DFT results

formula  case  theory  remark  result
a-InGaZnO (In:Ga:Zn = 10:1:1)  In atom (bonded to 4 O; to 5 O without the defect; 3.94 Å from the defect) at an O vacancy holding one H (charge -1; as H on metal; the missing O was bonded to 3 In; nearest metals In at 2.1 Å, In at 2.1 Å, In at 3.1 Å, In at 3.6 Å and Ga at 3.7 Å)  r²SCAN  not checked against measurements; a learned potential made the glass; it may ionize in a larger cell; metals trap two of the electrons, and in HSE06 such forms are almost never as stable as charge +1; includes a lasting rearrangement of the glass; without the cell's charged background, about 0.2 eV higher per unit of positive charge; with the core hole its sign may differ  In 1s BE shift (initial state only) vs. mean In BE of the defect-free film 0.49 eV; ΔE_B(In 1s, initial state) with respect to the same site in the defect-free cell 0.05 eV
indium phosphide (InP)  Li(In), charge state -2, free-carrier scattering neglected, defect concentration 1 × 10²⁰ cm⁻³  HSE06 (partly with r²SCAN force constants) + T-matrix and Boltzmann transport  the same calculation in r2SCAN missed its lab check on dopants that give free carriers; the defect's scattering is probably a little low; the change in the bonds probably reaches beyond the atoms calculated  κ_ph at T = 200 K 33.6 W/mK; κ_ph at T = 400 K 20.1 W/mK; κ_ph at T = 600 K 14.6 W/mK
monoclinic arsenic telluride  Cr(i)  HSE06  this charge state isn't settled  closest chromium–tellurium distance, charge state +2 2.76 Å; closest chromium–arsenic distance, charge state +1 2.52 Å
Si occupying an Al site at the coincidence-site-lattice Σ5 (310)[001] symmetric tilt boundary in θ-CuAl2  Γ = 1/0.91 atoms/nm²  PBEsol  not checked against measurements  change in Griffith work of interfacial separation per solute atom (Rice-Wang, negative if embrittling), solute at the energetically preferred site on either fracture surface -0.08 eV